First-principles data

Within r2SCAN, Ca₂Rh₄ZnGa₃ (P4̄m2) is found to have a stiffness matrix element C11 of 160 GPa, a stiffness matrix element C12 of 75.5 GPa, a stiffness matrix element C13 of 101 GPa, a stiffness matrix element C33 of 151 GPa, a stiffness matrix element C44 of 30.0 GPa and a stiffness matrix element C66 of 37.9 GPa. Within r2SCAN, Ba₅Pd₂ (C2/c) (remark: elastically unstable) is found to have a stiffness matrix element C46 of 0.4 GPa. CrSb3(PO4)6 (R3) was studied in r2SCAN+U, where its stiffness matrix element C11 equals 139 GPa, its stiffness matrix element C12 equals 19.9 GPa, its stiffness matrix element C13 equals 54.2 GPa, its stiffness matrix element C33 equals 119 GPa, its stiffness matrix element C44 equals 60.3 GPa and its stiffness matrix element C14 equals -9.6 GPa. Ba₆AsSe₃S₂ (C2/m) was studied in r2SCAN+rVV10, where its stiffness matrix element C46 equals 11.6 GPa. Within r2SCAN+rVV10, La₆SbAs₃P₂ (C2/m) is found to have a stiffness matrix element C11 of 155 GPa, a stiffness matrix element C12 of 26.1 GPa, a stiffness matrix element C13 of 29.7 GPa, a stiffness matrix element C22 of 124 GPa, a stiffness matrix element C23 of 60.4 GPa and a stiffness matrix element C33 of 121 GPa. Ba₃Y₂Cu₂PtO₁₀ (C2/m) was studied in r2SCAN, where its stiffness matrix element C46 equals -1.6 GPa. MoO₃ (Pc) was studied in r2SCAN+rVV10 (remark: elastically unstable), where its stiffness matrix element C11 equals 72.9 GPa, its stiffness matrix element C12 equals -6.9 GPa, its stiffness matrix element C13 equals 50.6 GPa, its stiffness matrix element C22 equals 118 GPa, its stiffness matrix element C23 equals 45.3 GPa and its stiffness matrix element C33 equals 154 GPa. Within r2SCAN, YRu₂AlC (Cmcm) is found to have a stiffness matrix element C11 of 192 GPa, a stiffness matrix element C12 of 128 GPa, a stiffness matrix element C13 of 142 GPa, a stiffness matrix element C22 of 288 GPa, a stiffness matrix element C23 of 108 GPa and a stiffness matrix element C33 of 239 GPa.